## H2Al2SO3, neutral V_S in a sheet, 32-atom supercell, elemental reference states
MACE-MPA-0 (machine-learned potential) results
energy of formation: 0.72 eV

## niobium phosphide (I41md), neutral V_Nb, in the niobium-rich limit, using a cell of 36 atoms
PBEsol results
remark: doubtful: it includes the strain energy of another functional's geometry
energy of formation: 4.81 eV

## HgCdSeTe (Pmm2), neutral Cu interstitial, 32-atom cell, from the pure elements
PBEsol results
remark: doubtful: it includes the strain energy of another functional's geometry
energy of formation: 1.04 eV

## Bi2Sb2STe5 (P-1), neutral V_Te (next to 4 Bi and 2 Sb), 30-atom supercell, elemental reference states
PET-OMat-S+D3(BJ) (machine-learned potential) results
energy of formation: 1.66 eV